DFT results

[DFT-HSE06] 4H-carborundum in P63mc, F_i–Sc_Si pair, 4H polytype, charge -1, spin 1/2, on the quasi-cubic site of Si, about C1 symmetry, nucleus: Si with 4 C at 1.81 to 1.88 Å, 1.81 Å from the atom with the most spin (remark: this charge is never the stable one; the isotropic part lacks core polarization): ²⁹Si A-tensor principal component of least magnitude = 26.7 MHz, median-magnitude eigenvalue of A(²⁹Si) = 31.6 MHz, largest-magnitude principal value of the ²⁹Si hyperfine tensor = 33.0 MHz